Calculated properties

Formula & Symmetry & Functional & Average vibrational frequency of Pt (HSE06) [cm-1] \\
\hline
Ca₃PtP₂ & Pnma & HSE06, harmonic & 80 \\